Simulation summary

When the (10-1) surface of CuAl(SO4)2 (C2/m) is calculated with DFT (r2SCAN), the E_surf is 0.40 J/m2.
We ran DFT (r2SCAN) on the (0001) Zr3ON surface (R-3) and found that its E_surf is 1.79 J/m2.
When the (1-21) Pd7Au4Hg surface (P-1) is calculated with RPBE, the E_surf is 0.82 J/m2.
We ran DFT (r2SCAN) on the (211) surface of LuBiO4 (P4/nbm) and found that its E_surf is 1.17 J/m2.
We ran DFT (r2SCAN) on the (100) Sc5HfC4 surface (C2/m) and found that its E_surf is 1.10 J/m2.
We ran DFT (r2SCAN) on the (111) VCoSb surface (F-43m) and found that its E_surf is 1.45 J/m2.
When the (110) chalcopyrite CuGaTe2 surface (I-42d) is calculated with DFT (r2SCAN), the E_surf is 0.37 J/m2.
When the (001) surface of SrRhAl4Si2 (P4/mmm) is calculated with DFT (r2SCAN), the E_surf is 0.90 J/m2.
When the (331) L21 Pd2ZrAl surface is calculated with DFT (r2SCAN), the E_surf is 1.67 J/m2.
We ran r²SCAN+rVV10 on the (010) surface of InAl7Si16O40(O2)4 (P1) and found that its E_surf is 0.12 J/m2.
We ran r²SCAN+rVV10 on the (111) Tl2SnTe3 surface (Pnma) (remark: perhaps lowered by a distortion) and found that its E_surf is 0.34 J/m2.
We ran DFT (r2SCAN) on the (110) NdCu4Ag surface (F-43m) and found that its E_surf is 1.47 J/m2.
When the (111) As2Se5 surface (Fdd2) is calculated with DFT (r2SCAN) (remark: perhaps lowered by a distortion), the E_surf is 0.22 J/m2.
We ran DFT (r2SCAN) on the (102) L10 PtZn surface (P4/mmm) and found that its E_surf is 1.67 J/m2.
When the (103) Sc3InS surface (Pnma) is calculated with r²SCAN+rVV10, the E_surf is 1.39 J/m2.
When the (0001) 2H-MoTe2 surface is calculated with r²SCAN+rVV10, the E_surf is 0.19 J/m2.
When the (110) EuAuHg2 surface (Cmcm) is calculated with DFT (r2SCAN), the E_surf is 0.56 J/m2.
We ran DFT (r2SCAN) on the (112) Nb5V2 surface (I4/mmm) and found that its E_surf is 2.43 J/m2.
We ran DFT (r2SCAN) on the (11-20) surface of PrPdCd (P-62m) and found that its E_surf is 1.07 J/m2.
When the (10-10) surface of Nb10Ge6C (P-31m) is calculated with DFT (r2SCAN), the E_surf is 2.00 J/m2.
We ran DFT (r2SCAN) on the (101) KLi2BN2 surface (I4/mmm) and found that its E_surf is 0.52 J/m2.
When the (11-20) surface of alpha-quartz BeF2 (P3121) is calculated with r²SCAN+rVV10, the E_surf is 1.00 J/m2.
We ran r²SCAN+rVV10 on the (100) spinel ZnGa2O4 surface (remark: may be polar) and found that its E_surf is 2.11 J/m2.
When the (40-1) Fe13Ge2 surface (C2/m) is calculated with DFT (r2SCAN), the E_surf is 2.30 J/m2.